Simulation summary

lead diselenide(110) surface (Pa-3), 5.1 Å film
functional: r2SCAN meta-GGA
CBM depth below vacuum: 3.49 eV

AcAt3 (P63/m), (0001) surface, 12.3 Å film
functional: HSE06 hybrid DFT
CBM depth below vacuum: 2.97 eV

RbBi2Br7 (P-1), (110) surface, 12.7 Å film
functional: r2SCAN meta-GGA
CBM depth below vacuum: 3.22 eV

half-Heusler NaCdAs(110) surface, 9.2 Å film
functional: HSE06 hybrid DFT
CBM depth below vacuum: 3.07 eV

W<sub>4</sub>MoS<sub>6</sub>Te<sub>4</sub> (Cm), sheet, 1 layer
functional: HSE06+D3(BJ)
remark: doubtful
CBM depth below vacuum: 3.35 eV

silver copper aluminum selenide AgCuAl<sub>2</sub>Se<sub>4</sub> (I-42m), (100)-oriented surface, 11.2 Å film
functional: DFT (PBEsol)
CBM depth below vacuum: 5.06 eV

BaFeO<sub>6</sub>I(11-20) surface (P312), 7.9 Å film
functional: HSE12s
remark: not the ground state
CBM depth below vacuum: 5.91 eV

MgSn4ZnO6, neutral Sn vacancy (site 1 of 4) in a sheet, 36-atom cell
functional: DFT (PBEsol)
remark: doubtful
CBM depth below vacuum: 4.52 eV

YTlSSe(11-20) surface (P6<sub>3</sub>mc), 6.0 Å film
functional: HISS
CBM depth below vacuum: 2.16 eV

Hf<sub>3</sub>TiS<sub>2</sub>Se<sub>6</sub> (C2/m), sheet, 1 layer
functional: HSE06+D3
CBM depth below vacuum: 5.09 eV

beryllium zinc selenide BeZnSe<sub>2</sub>, (010) film, about 8 Å thick ({110} on the underlying cubic axes), with Te for the outermost Se
functional: LDA+SOC
CBM depth below vacuum: 3.56 eV

SnNb2O6 (C2/c), (001) surface, 5.6 Å film
functional: HSE06 hybrid DFT
remark: doubtful: the cells may differ in a second way, such as a distortion that only some of them made, so their differences needn't come from the stated change
CBM depth below vacuum: 3.53 eV

YHBrI (R3m), sheet, 2 layers
functional: r²SCAN+D3(BJ)
remark: doubtful
CBM depth below vacuum: 2.96 eV

K<sub>4</sub>CdBi<sub>2</sub> intermetallic (R-3m), (11-20)-oriented surface, 12.2 Å film
functional: N12-SX
CBM depth below vacuum: 2.14 eV

cadmium indium oxide Cd<sub>2</sub>In<sub>2</sub>O<sub>5</sub> (R3m), (11-20)-oriented surface, 3.5 Å film
functional: r²SCAN+D3(BJ)
CBM depth below vacuum: 4.62 eV

calcium bismuth sulfide Ca<sub>2</sub>BiS (R-3m), (11-20)-oriented surface, 4.0 Å film
functional: HSE06 hybrid DFT
remark: doubtful
CBM depth below vacuum: 2.74 eV

B<sub>4</sub>PAs<sub>2</sub>Sb(010) surface (Cm), 3.4 Å film
functional: EV93
CBM depth below vacuum: 3.81 eV

Sr2ScBiO6 (P21/c), (010) surface, 8.7 Å film
functional: DFT (PBEsol)
CBM depth below vacuum: 4.89 eV

MgS2 (R-3m), (11-20) surface, 7.9 Å film
functional: DFT-LDA
CBM depth below vacuum: 4.29 eV

rubidium aluminate(110) surface (I-42d), 15.8 Å film
functional: r2SCAN meta-GGA
CBM depth below vacuum: 1.26 eV

HgGeSe(100) surface (Pmn2<sub>1</sub>), 7.8 Å film
functional: HISS
CBM depth below vacuum: 4.16 eV

ordered In<sub>0.8</sub>Al<sub>0.2</sub>N(100) surface (I-4m2), 6.9 Å film
functional: HSE12
remark: doubtful: the cells may differ in a second way, such as a distortion that only some of them made, so their differences needn't come from the stated change
CBM depth below vacuum: 4.22 eV

lead fluoride PbF<sub>3</sub>, (001) film, about 9 Å thick, with Cl for the outermost F
functional: DFT-LDA
CBM depth below vacuum: 5.89 eV

GaAl4PAs4 (Cm), (010) surface, 4.0 Å film
functional: GAM
CBM depth below vacuum: 3.36 eV